Calculations on an In atom (bonded to 6 O; to 5 O without the defect; 3.66 Å from the defect) at interstitial H (charge -1; as a hydroxyl; nearest metals Zn at 2.5 Å, Zn at 2.6 Å, Ga at 2.7 Å, Zn at 2.8 Å and Ga at 3.2 Å) in a-InGaZnO4 model prepared by cooling at 3 K/ps with r2SCAN (remark: not checked against measurements; a learned potential made the glass; metals trap two of the electrons, and in HSE06 such forms are almost never as stable as charge +1; includes a lasting rearrangement of the glass; without the cell's charged background, about 0.2 eV higher per unit of positive charge; with the core hole its sign may differ) yield an initial-state contribution to the In 1s binding energy shift from the average over In atoms in the defect-free film of 0.21 eV and an initial-state chemical shift of the In 1s XPS binding energy from the same atom's defect-free value of -0.22 eV.